First-principles data

We ran r²SCAN on Pd2PtAu (space group R3m) and found that its optical dielectric constant (real part, 633 nm) is -13 and its ε2 at 633 nm is 21. We ran r²SCAN+rVV10 on CuNb4C2S4 (space group P3m1) and found that its optical dielectric constant (real part, 633 nm) is 11 and its ε2 at 633 nm is 11.